## amorphous InGaZnO4, O atom (bonded to 3 In at 2.04 to 2.10 Å), defect-free, quenched sample 4
LAK on r2SCAN geometries results
remark: such values missed their lab check; a learned potential made the glass
electric quadrupole coupling constant C_Q of the O-17 nucleus: 4.51 MHz

## amorphous mixed oxide of indium, gallium and zinc in the atomic proportions 4:1:1, O atom (bonded to 2 In and 2 Zn; to 2 In, 1 Ga and 1 Zn without the defect; 2.95 Å from the defect) at an O vacancy (charge +2; the missing O was bonded to 3 In and 1 Zn; nearest metals In at 2.4 Å, In at 2.6 Å, Zn at 2.6 Å, In at 2.7 Å and In at 3.3 Å)
HSE06 on r2SCAN geometries results
remark: such values missed their lab check; a learned potential made the glass
electric quadrupole coupling constant C_Q of the O-17 nucleus: 3.59 MHz